Calculated properties

ωB97M-V/SMD//B3LYP-D4 predicts that Ge-H oxidation of the Ge model cluster GeH2(GeH3)-H by HO2⁻(aq) (microsolvated by 3 additional waters, 1 mol/L etchant, concerted oxidation) (remark: this method missed its lab check) has a Gibbs free energy of the reactant complex relative to the separated reactants at 25 °C of 18.7 kJ/mol and a Gibbs energy ΔG of the post-reactive complex relative to the reactants at infinite separation (25 °C) of -333.0 kJ/mol.
ωB97M-V/SMD//B3LYP-D4 predicts that the aqueous cleavage of the Si-O bond of Si(OH)2F-OSi(OH)3 (a cluster model of SiO2) by HF2⁻ with NH4⁺ (3 further explicit waters, etchant at 1 mol/L, its parts already together, associative path) (remark: this method missed its lab check) has a Gibbs free energy of the reactant complex relative to the separated reactants at 25 °C of 12.1 kJ/mol, a ΔG‡(TS1) vs. separated reactants (Si–F formation, 25 °C) of 25.7 kJ/mol, a free-energy difference at 25 °C (first intermediate, an adduct, minus separated reactants) of 10.7 kJ/mol, a Gibbs free energy change from the separated reactants to the second intermediate, an adduct, at 25 °C of 39.0 kJ/mol, a ΔG‡ for Si-O bond cleavage via TS3 measured from the separated reactants at 25 °C of 41.6 kJ/mol and a Gibbs energy ΔG of the post-reactive complex relative to the reactants at infinite separation (25 °C) of -12.3 kJ/mol.
PBE0-D3(BJ)/SMD//B3LYP-D4 predicts that the aqueous cleavage of the In-O bond of In(OH)2(H2O)-OZn(OH)(H2O)2 (a cluster model of an oxide of In, Ga, Zn or Sn, such as IGZO or ITO) by oxalic acid (extra explicit waters: 3, etchant: 1 M, path: new group binds to the metal first) (remark: this method missed its lab check; includes the metal's uptake of water; the metal may hold too few waters; forms with a further bridge, which can be much lower, were left out) has a Gibbs free energy of the reactant complex relative to the separated reactants at 25 °C of -70.7 kJ/mol, a ΔG‡(TS1) vs. separated reactants (In–O formation, 25 °C) of -50.2 kJ/mol, a Gibbs energy change at 25 °C from the separated reactants to the first intermediate (bond uncleaved, metal bearing a new group other than water) of -73.1 kJ/mol, a Gibbs free energy of TS2 (In–O bond formation) relative to the separated reactants at 25 °C of -58.2 kJ/mol, a relative Gibbs energy ΔG of INT2 (bond uncleaved, incoming non-water group bound to the metal, 25 °C, separated reactants as zero) of -96.2 kJ/mol and a ΔG‡ for In-O bond cleavage via TS3 measured from the separated reactants at 25 °C of -59.6 kJ/mol.
LC-ωPBE-D3(BJ)/SMD//B3LYP-D4 predicts that the scission by HF(aq) with HCl(aq) of the Si–N bond in the Si(NH2)2F-NHSiH3 cluster model of SiN_x (3 more waters included explicitly, 1 mol dm⁻³ etchant with its components already associated, proceeds associatively) (remark: this method missed its lab check) has a Gibbs free energy of the reactant complex relative to the separated reactants at 25 °C of -16.3 kJ/mol, a free energy of TS1 (Si–F formation with H transfer) relative to the isolated reactants at 25 °C of -10.9 kJ/mol, a free-energy difference at 25 °C (first intermediate, an adduct, minus separated reactants) of -61.9 kJ/mol, a Gibbs free energy change from the isolated reactants to the second transition state (hydrogen transfer) at 25 °C of -48.9 kJ/mol, a Gibbs free energy change from the separated reactants to the second intermediate, an adduct, at 25 °C of -69.4 kJ/mol and a ΔG‡ for Si-O bond formation via TS3 measured from the separated reactants at 25 °C of -53.6 kJ/mol.
PBE0-D3(BJ)/SMD//B3LYP-D4 gives the aqueous cleavage of the Ga-As bond of Ga(OH)2(H2O)-AsH2 (a cluster model of GaAs) by H3PO4 (3 further explicit waters, etchant at 1 mol/L, a path on which the metal first binds the new group) (remark: this method missed its lab check; includes the metal's uptake of water; the metal may hold too few waters) a Gibbs free energy of the reactant complex relative to the separated reactants at 25 °C of -27.4 kJ/mol, a ΔG‡(TS1) vs. separated reactants (Ga–O formation, 25 °C) of 2.1 kJ/mol, a Gibbs energy change at 25 °C from the separated reactants to the first intermediate (bond uncleaved, metal bearing a new group other than water) of -45.0 kJ/mol, a ΔG(TS2, 2 H transfers) vs. separated reactants at 25 °C of 16.7 kJ/mol, a relative Gibbs energy ΔG of INT2 (bond uncleaved, incoming non-water group bound to the metal, 25 °C, separated reactants as zero) of -4.6 kJ/mol and a Gibbs energy ΔG of the post-reactive complex relative to the reactants at infinite separation (25 °C) of -17.4 kJ/mol.
r²SCAN-D4/SMD//B3LYP-D4 gives the aqueous cleavage of the Ge-O bond of GeH3-OH by HF (3 further explicit waters, etchant at 1 mol/L, associative path) (remark: this method missed its lab check) a Gibbs free energy of the reactant complex relative to the separated reactants at 25 °C of 13.6 kJ/mol, a free-energy difference at 25 °C (first intermediate, an adduct, minus separated reactants) of 53.7 kJ/mol, a Gibbs free energy change from the separated reactants to the second intermediate, an adduct, at 25 °C of 9.0 kJ/mol and a Gibbs energy ΔG of the post-reactive complex relative to the reactants at infinite separation (25 °C) of 10.0 kJ/mol.
PBE0-D3(BJ)/SMD//B3LYP-D4 predicts that the aqueous cleavage of the Ge-Si bond of Ge(SiH3)3-SiH3 (a cluster model of SiGe) by OH⁻ (3 further explicit waters, etchant at 1 mol/L, direct path with no adduct) (remark: this method missed its lab check) has a Gibbs free energy of the reactant complex relative to the separated reactants at 25 °C of 34.2 kJ/mol, a relative Gibbs energy ΔG of the intermediate (bond cleaved, incoming group bound to the central atom, 25 °C, separated reactants as zero) of 125.4 kJ/mol, a Gibbs free energy change from the isolated reactants to the second transition state (hydrogen transfer) at 25 °C of 130.7 kJ/mol and a Gibbs energy ΔG of the post-reactive complex relative to the reactants at infinite separation (25 °C) of 53.8 kJ/mol.
DLPNO-CCSD(T)/CBS//B3LYP-D4 plus ωB97M-V/SMD solvation gives the SiH3–OSiH3 + HF2⁻ reaction in water (Si–O cleavage, cluster model of HSQ) (3 extra explicit H2O, [etchant] = 1 M, associative pathway) (remark: this method missed its lab check) a Gibbs free energy of the reactant complex relative to the separated reactants at 25 °C of 36.6 kJ/mol, a Gibbs free energy of the first transition state (Si-F bond formation and 2 H transfers) relative to the separated reactants at 25 °C of 69.9 kJ/mol, a ΔG(separated reactants → intermediate adduct) at 25 °C of 36.4 kJ/mol, a G_rel of the second TS (Si–O bond rupture with 2 H transfers, 25 °C, isolated reactants = 0) of 53.9 kJ/mol and a Gibbs energy ΔG of the post-reactive complex relative to the reactants at infinite separation (25 °C) of 9.7 kJ/mol.
LC-ωPBE-D3(BJ)/SMD//B3LYP-D4 gives the neutral hydrolysis of the Si(OH)2-Si backbond in water on an edge of the H-capped Si10 cage model of Si(100) (microsolvated by 3 additional waters, in pure water, direct adduct-free channel) (remark: this method missed its lab check) a Gibbs free energy of the reactant complex relative to the separated reactants at 25 °C of 9.2 kJ/mol, a first-step activation free energy measured from the separated reactants (Si–O formation with Si–Si scission and H transfer, 25 °C) of 81.8 kJ/mol, a relative Gibbs energy ΔG of the intermediate (bond cleaved, incoming group bound to the central atom, 25 °C, separated reactants as zero) of 74.2 kJ/mol, a ΔG(TS2, 2 H transfers) vs. separated reactants at 25 °C of 75.2 kJ/mol and a Gibbs energy ΔG of the post-reactive complex relative to the reactants at infinite separation (25 °C) of -69.7 kJ/mol.
ωB97M-V/SMD//B3LYP-D4 predicts that aqueous Si–O hydrolysis (cluster: SiF3-OSi(OH)3, model for: SiO2, reagent: H2O, assisting species: H2SO4) (3 more waters included explicitly, 1 mol dm⁻³ etchant with its components already associated, proceeds associatively) (remark: this method missed its lab check) has a Gibbs free energy of the reactant complex relative to the separated reactants at 25 °C of 14.4 kJ/mol, a free-energy difference at 25 °C (first intermediate, an adduct, minus separated reactants) of 24.3 kJ/mol, a ΔG(TS2, 2 H transfers) vs. separated reactants at 25 °C of 46.3 kJ/mol, a Gibbs free energy change from the separated reactants to the second intermediate, an adduct, at 25 °C of 32.3 kJ/mol, a G(TS3, H transfer) − G(isolated reactants) at 25 °C of 42.7 kJ/mol and a Gibbs energy of the third reaction intermediate (adduct) minus the summed Gibbs energies of the individual reactants at 25 °C of 36.2 kJ/mol.
LC-ωPBE-D3(BJ)/SMD//B3LYP-D4 gives the wet-etch step in which aqueous HF2⁻ cleaves the SiC or SiCO model cluster Si(OH)3-CH2SiH3 at the Si-C bond (2 extra explicit H2O, [etchant] = 1 M, associative pathway) (remark: this method missed its lab check) a Gibbs free energy of the reactant complex relative to the separated reactants at 25 °C of 10.4 kJ/mol, a ΔG‡(TS1) vs. separated reactants (Si–F formation, 25 °C) of 59.1 kJ/mol, a ΔG(separated reactants → intermediate adduct) at 25 °C of 38.2 kJ/mol, a relative free energy of TS2 at 25 °C (Si-C cleavage and H transfer, separated reactants taken as zero) of 165.0 kJ/mol and a Gibbs energy ΔG of the post-reactive complex relative to the reactants at infinite separation (25 °C) of -74.2 kJ/mol.
LC-ωPBE-D3(BJ)/SMD//B3LYP-D4 gives the aqueous oxidation of the Si-Si bond of SiH(SiH3)(OH)-SiH3 (a cluster model of silicon) by H2O2 (3 further explicit waters, etchant at 1 mol/L, one-step oxidation) (remark: this method missed its lab check) a Gibbs free energy of the reactant complex relative to the separated reactants at 25 °C of 24.0 kJ/mol, a Gibbs energy of the transition state relative to the separated reactants (2 Si-O bonds form, Si-Si breaks, O-O breaks and 2 H transfers, 25 °C) of 126.9 kJ/mol and a Gibbs energy ΔG of the post-reactive complex relative to the reactants at infinite separation (25 °C) of -501.6 kJ/mol.
ωB97M-V/SMD//B3LYP-D4 gives the aqueous-phase Si-O bond-breaking reaction between the HF2⁻ anion and SiH3-OH (3 extra explicit H2O, [etchant] = 1 M, associative pathway) (remark: this method missed its lab check) a Gibbs free energy of the reactant complex relative to the separated reactants at 25 °C of 16.9 kJ/mol, a Gibbs free energy of the first transition state (Si-F bond formation and 2 H transfers) relative to the separated reactants at 25 °C of 57.3 kJ/mol, a free-energy difference at 25 °C (first intermediate, an adduct, minus separated reactants) of 27.7 kJ/mol, a ΔG(TS2, 2 H transfers) vs. separated reactants at 25 °C of 36.1 kJ/mol, a Gibbs free energy change from the separated reactants to the second intermediate, an adduct, at 25 °C of 12.3 kJ/mol and a Gibbs energy ΔG of the post-reactive complex relative to the reactants at infinite separation (25 °C) of -11.8 kJ/mol.
PBE0-D3(BJ)/SMD//B3LYP-D4 gives the wet-etch step in which HBr in water breaks the In-P bond of the InP cluster model InCl2(H2O)-PH2 (microsolvated by 3 additional H2O, c(preassociated etchant) = 1 mol/L, entering ligand first adds to the metal center) (remark: this method missed its lab check; includes the metal's uptake of water; the metal may hold too few waters) a Gibbs free energy of the reactant complex relative to the separated reactants at 25 °C of 10.1 kJ/mol, a ΔG‡(TS1) vs. separated reactants (In–Br formation, 25 °C) of 24.1 kJ/mol, a Gibbs energy change at 25 °C from the separated reactants to the first intermediate (bond uncleaved, metal bearing a new group other than water) of -20.8 kJ/mol, a Gibbs free energy change from the isolated reactants to the second transition state (hydrogen transfer) at 25 °C of 20.2 kJ/mol, a relative Gibbs energy ΔG of INT2 (bond uncleaved, incoming non-water group bound to the metal, 25 °C, separated reactants as zero) of -12.2 kJ/mol and a ΔG‡ for In-P bond cleavage via TS3 measured from the separated reactants at 25 °C of -0.2 kJ/mol.
ωB97M-V/C-PCM//B3LYP-D4 predicts that Si-H bond cleavage in Si(GeH3)F2-H (SiGe cluster model) by aqueous HF (3 extra explicit H2O, [etchant] = 1 M, associative pathway) (remark: this method missed its lab check) has a Gibbs free energy of the reactant complex relative to the separated reactants at 25 °C of 28.3 kJ/mol, a ΔG(separated reactants → intermediate adduct) at 25 °C of 27.7 kJ/mol, a free energy of the Si–H cleavage/H-transfer transition state TS2 at 25 °C relative to the reactants at infinite separation of 60.6 kJ/mol and a Gibbs energy ΔG of the post-reactive complex relative to the reactants at infinite separation (25 °C) of -66.5 kJ/mol.
PBE0-D3(BJ)/SMD//B3LYP-D4 predicts that the aqueous cleavage of the Si-Cl bond of Si(OSiH3)(OH)2-Cl (a cluster model of SiO2 with leftover Cl) by water (helped by HF) (3 further explicit waters, etchant at 1 mol/L, associative path) (remark: this method missed its lab check) has a Gibbs free energy of the reactant complex relative to the separated reactants at 25 °C of 16.9 kJ/mol, a free energy of TS1 (Si–O formation with H transfer) relative to the isolated reactants at 25 °C of 50.4 kJ/mol, a ΔG(separated reactants → intermediate adduct) at 25 °C of 31.5 kJ/mol, a ΔG_TS2 (Si-Cl breaking + H transfer, T = 25 °C, relative to the free reactants) of 33.0 kJ/mol and a Gibbs energy ΔG of the post-reactive complex relative to the reactants at infinite separation (25 °C) of -18.7 kJ/mol.
r²SCAN-D4/SMD//B3LYP-D4 predicts that the aqueous cleavage of the P-O bond of [PH(O)2-OCH2CH3]⁻ by acid hydrolysis with H3O⁺ (3 further explicit waters, etchant at 1 mol/L, direct path with no adduct) (remark: this method missed its lab check) has a Gibbs free energy of the reactant complex relative to the separated reactants at 25 °C of -9.5 kJ/mol, an activation free energy with respect to the isolated reactants at 25 °C (P–O scission with new P–O bond formation and 2 H transfers) of 98.5 kJ/mol and a Gibbs energy ΔG of the post-reactive complex relative to the reactants at infinite separation (25 °C) of -18.8 kJ/mol.
PBE0-D3(BJ)/SMD//B3LYP-D4 predicts that the reaction of OH⁻(aq) with the low-k SiOCH model cluster SiF3-CH3 that cleaves the Si–C bond (1 further explicit water, etchant at 1 mol/L, associative path) (remark: this method missed its lab check; with so few waters the separated reactants lie too high, so the etchant seems too reactive) has a Gibbs free energy of the reactant complex relative to the separated reactants at 25 °C of 31.2 kJ/mol, a free energy of TS1 (Si–O formation with H transfer) relative to the isolated reactants at 25 °C of 35.1 kJ/mol, a ΔG(separated reactants → intermediate adduct) at 25 °C of -67.5 kJ/mol, a Gibbs energy of the second transition state relative to the separated reactants (Si-O forms, Si-C breaks and H transfer, 25 °C) of 73.2 kJ/mol and a Gibbs energy ΔG of the post-reactive complex relative to the reactants at infinite separation (25 °C) of -165.5 kJ/mol.
ωB97M-V/C-PCM//B3LYP-D4 gives the aqueous cleavage of the Ge-O bond of Ge(OH)3-OGe(OH)3 (a cluster model of GeO2) by F⁻ (3 further explicit waters, etchant at 1 mol/L, associative path) (remark: this method missed its lab check) a Gibbs free energy of the reactant complex relative to the separated reactants at 25 °C of -10.8 kJ/mol, a ΔG‡(TS1) vs. separated reactants (Ge–F formation, 25 °C) of -1.4 kJ/mol, a ΔG(separated reactants → intermediate adduct) at 25 °C of -29.0 kJ/mol, a relative free energy of TS2 at 25 °C (Ge-O cleavage, separated reactants taken as zero) of 33.3 kJ/mol and a Gibbs energy ΔG of the post-reactive complex relative to the reactants at infinite separation (25 °C) of -9.3 kJ/mol.
ωB97M-V/SMD//B3LYP-D4 predicts that the splitting of the Zr–N bond of Zr(OH)3-NHZr(OH)3 (a molecular model of the oxidised surface of zirconium nitride) on reaction with HF in water (extra explicit waters: 3, etchant: 1 M, path: new group binds to the metal first) (remark: this method missed its lab check; includes the metal's uptake of water; the metal may hold too few waters; forms with a further bridge, which can be much lower, were left out) has a Gibbs free energy of the reactant complex relative to the separated reactants at 25 °C of -147.8 kJ/mol, a ΔG‡(TS1) vs. separated reactants (Zr–F formation, 25 °C) of -124.4 kJ/mol, a ΔG of the intermediate vs. separated reactants (bond intact, new ligand other than H2O on the metal, 25 °C) of -177.1 kJ/mol and a Gibbs energy ΔG of the post-reactive complex relative to the reactants at infinite separation (25 °C) of -232.0 kJ/mol.
ωB97M-V/SMD//B3LYP-D4 predicts that the aqueous cleavage of the Si-Br bond of Si(SiH3)3-Br (a cluster model of silicon after a halogen's etch) by HF (no further explicit waters, etchant at 1 mol/L, direct path with no adduct) (remark: this method missed its lab check) has a Gibbs free energy of the reactant complex relative to the separated reactants at 25 °C of 24.1 kJ/mol, a free-energy barrier from the separated reactants for Si–F bond formation and Si–Br bond cleavage with hydrogen transfer at 25 °C of 148.7 kJ/mol and a Gibbs energy ΔG of the post-reactive complex relative to the reactants at infinite separation (25 °C) of 15.9 kJ/mol.
DLPNO-CCSD(T)/CBS//B3LYP-D4 plus ωB97M-V/SMD solvation gives the HF-assisted hydrolysis of the Si–F bond in Si(OH)F2-F in aqueous solution (3 extra explicit H2O, [etchant] = 1 M, associative pathway) (remark: this method missed its lab check) a Gibbs free energy of the reactant complex relative to the separated reactants at 25 °C of 38.0 kJ/mol, a free-energy difference at 25 °C (first intermediate, an adduct, minus separated reactants) of 20.7 kJ/mol, a Gibbs free energy change from the separated reactants to the second intermediate, an adduct, at 25 °C of 26.4 kJ/mol, a G(TS3) − G(separated reactants) at 25 °C for Si–F bond breaking with 3 H transfers of 56.9 kJ/mol and a Gibbs energy ΔG of the post-reactive complex relative to the reactants at infinite separation (25 °C) of 31.8 kJ/mol.
ωB97M-V/SMD//B3LYP-D4 gives the [B(OH)3-OSiH3]⁻ + OH⁻ reaction (B–O bond cleavage, aqueous, cluster model of borosilicate glass) (3 more waters included explicitly, 1 mol dm⁻³ etchant, proceeds dissociatively) (remark: this method missed its lab check; continuum solvation is poor at so high a charge) a Gibbs free energy of the reactant complex relative to the separated reactants at 25 °C of 34.2 kJ/mol, a Gibbs energy of the first transition state relative to the separated reactants (B-O breaks, 25 °C) of 57.3 kJ/mol, a ΔG(separated reactants → intermediate) for bond cleavage without replacement at 25 °C of 30.4 kJ/mol, a Gibbs free energy of TS2 (B–O bond formation) relative to the separated reactants at 25 °C of 58.9 kJ/mol and a Gibbs energy ΔG of the post-reactive complex relative to the reactants at infinite separation (25 °C) of 7.6 kJ/mol.
LC-ωPBE-D3(BJ)/SMD//B3LYP-D4 predicts that Ga-N cleavage by HF(aq) in a model of GaN in alkali (cluster: [Ga(OH)3-NH2]⁻) (extra explicit waters: 3, etchant: 1 M, path: new group binds to the metal first) (remark: this method missed its lab check; includes the metal's uptake of water; the metal may hold too few waters) has a Gibbs free energy of the reactant complex relative to the separated reactants at 25 °C of -63.2 kJ/mol, a ΔG‡(TS1) vs. separated reactants (Ga–F formation, 25 °C) of -48.9 kJ/mol, a ΔG of the intermediate vs. separated reactants (bond intact, new ligand other than H2O on the metal, 25 °C) of -74.4 kJ/mol, a relative free energy of TS2 at 25 °C (Ga-N cleavage, separated reactants taken as zero) of -56.1 kJ/mol and a Gibbs energy ΔG of the post-reactive complex relative to the reactants at infinite separation (25 °C) of -62.2 kJ/mol.